Calculated properties

One impact of a neutral 25 eV Ar atom on bare Si(100), with buckled dimers (p(2×2)) (incident along the normal, on a line that passes 1.79 Å from Si at the top and 0.84 Å from Si 1.4 Å below the top, slab at 0 K, depths below the host's highest atom, negative above it) was studied in r²SCAN molecular dynamics (remark: one trajectory, not a mean), where its kinetic energy carried by the projectile 1.2 fs into the trajectory equals 24.99 eV, its kinetic energy carried by the projectile 7.1 fs into the trajectory equals 24.89 eV, its kinetic energy carried by the projectile 13 fs into the trajectory equals 24.44 eV, its kinetic energy carried by the projectile 19.1 fs into the trajectory equals 23.07 eV, its kinetic energy carried by the projectile 25.4 fs into the trajectory equals 20.19 eV and its kinetic energy carried by the projectile 32.3 fs into the trajectory equals 15.92 eV.